{"compound": "titanium dioxide", "space_group": "P4_2/mnm", "system": "rutile-type structure, shear on (010) along [001], other stresses relaxed", "method": "r2SCAN", "remark": "past the first instability in r2SCAN", "length of the most stretched Ti–O bond at 38.5% shear strain [Å]": 2.222}